c-BN, H interstitial complexed with a missing B atom, q = -1, S = 1/2, approximate Cs symmetry by HSE06 hybrid DFT => total spin population on the B atoms -0.02 electrons, total spin population on the H atoms 0.01 electrons, total spin population on the N atoms 1.00 electrons